{"formula": "orthorhombic PtNiTi2", "sg": "Pmmn", "xc": "DFT (r2SCAN)", "titanium 3d occupation number per atom": 2.9, "band center ε_3d − E_F of occupied Ti states [eV]": -2.20, "nickel 3d occupation number per atom": 8.8, "band center ε_3d − E_F of occupied Ni states [eV]": -2.35, "platinum 5d occupation number per atom": 8.9, "band center ε_5d − E_F of occupied Pt states [eV]": -4.56}
{"formula": "tetragonal Cu2Ni5SiB2", "sg": "P4/mbm", "xc": "DFT (r2SCAN)", "boron 2p occupation number per atom": 2.7, "band center ε_2p − E_F of occupied B states [eV]": -5.12}
{"formula": "triclinic CuAg2AsO4", "sg": "P1", "xc": "DFT (r2SCAN)", "silver 4d occupation number per atom": 9.9, "barycentre of the filled part of the Ag 4d band referenced to the valence band edge E_v [eV]": -2.94, "copper 3d occupation number per atom": 9.6, "barycentre of the filled part of the Cu 3d band referenced to the valence band edge E_v [eV]": -1.18, "arsenic 4s occupation number per atom": 0.6, "barycentre of the filled part of the As 4s band referenced to the valence band edge E_v [eV]": -10.38}
{"formula": "hexagonal AlIn2Hf6", "sg": "P-62m", "xc": "DFT (r2SCAN)", "hafnium 5d occupation number per atom": 3.0, "band center ε_5d − E_F of occupied Hf states [eV]": -1.51, "indium 5s occupation number per atom": 1.1, "band center ε_5s − E_F of occupied In states [eV]": -6.13, "indium 5p occupation number per atom": 2.4, "band center ε_5p − E_F of occupied In states [eV]": -2.51}